B2NP, isolated sheet
functional: DFT-PBEsol
electron affinity (EA): 3.24 eV

O4Sn3Zn, isolated sheet
functional: HSE06@PBE
remark: doubtful
electron affinity (EA): 2.53 eV

BCInO, isolated sheet
functional: AM05
remark: doubtful
electron affinity (EA): 6.44 eV

In3Al2GaSe6, sheet, +2.25% uniaxial strain along a shortest lattice vector, other dimensions held
functional: DFT-PBE
remark: doubtful
electron affinity (EA): 4.63 eV